Calculated properties

monoclinic VMnAg5 intermetallic [Cm, #8] | DFT-PBE (remark: not the ground state) | magnetic moment 1.0 μB per atom
cubic hafnium silicate [F-43m, #216], +2% biaxial strain in the (111) plane, other dimensions held | DFT-PBE | static dielectric constant ε_0 4; vs expt.: unstrained HfSiO4 (amorphous): static permittivity = 15
AlFeP2S6, freestanding sheet | DFT-PBEsol | magnetic moment 0.3 μB per atom
rhombohedral ordered InP0.5Sb0.5 [R3m, #160], at 1 GPa | DFT-PBEsol (remark: doubtful) | density of states within about 0.2 eV of the Fermi energy 0.042 states/eV per atom
RuCoPtSi6 [Imm2] | DFT-r2SCAN (remark: doubtful: it relaxed to a cell whose proportions differ from the given one's by over 8%) | V/N 14 Å³/atom
rocksalt titanium nitride [Fm-3m, #225] | AM05 | bulk elastic modulus 304 GPa; vs expt.: bulk modulus = 325 GPa (cubic)
LiHNb2O6 [R3] | MACE-MPA-0 (machine-learned potential) | lowest optical phonon frequency at Γ (imaginary shown as negative) -1350 cm⁻¹
trigonal NiCu2Al3 intermetallic [P-3m1, #164] | DFT-PBEsol (remark: doubtful: it includes the strain energy of another functional's geometry) | ΔH_f -0.4 eV atom⁻¹
orthorhombic lanthanum yttrium aluminum oxide (La2YAl3O9) [Cmmm, #65], +1.6% biaxial strain in the (001) plane, other dimensions held | DFT-PBE | strain energy per atom 7.438 meV per atom | ⟨σ_∥⟩ (tension positive) 6.731 GPa
InGaS2, sheet | DFT-PBE (remark: doubtful) | orientationally averaged effective hole mass (harmonic average) 2.485 m₀
Cr2O3 [R-3c], at 5 GPa | DFT-PBE | a 4.899 Å | unit-cell edge length c 13.75 Å | crystallographic density D_x 5.298 g/cm^3 | average nearest-neighbor distance ⟨d_NN⟩ 1.952 Å | shortest center-to-vertex distance in the O coordination polyhedron 1.952 Å | longest O bond length in the first coordination shell 2.014 Å; vs expt.: Cr2O3 (R-3c) at ambient pressure: density = 5.21 g/cm³ (specific gravity); Cr2O3 (corundum (Al2O3 type), R-3c) at ambient pressure: a = 4.95, c = 13.66 Å
monoclinic lead tin titanium oxide (Pb2SnTiO6) [P21/c, #14], +1.5% biaxial strain in the (001) plane | PET-OMAD-S (machine-learned potential) | V/N 13 Å³/atom